Simulation summary

With r2SCAN+rVV10 with HSE06 band edges, we obtain for P-3m1 ZrTe2(0001) on Fm-3m HgF2(111) (remark: this method failed a lab check: a barrier's change between two metals on one substrate) an Ec − EF at the interface of 0.196 eV and an EF − Ev at the interface of 2.29 eV.